| compound | space group | theory | theoretical band gap [eV] |
|---|---|---|---|
| Al1 Ga2 N2 P1 | Imm2, no. 44 | DFT (r2SCAN) | 0.56 |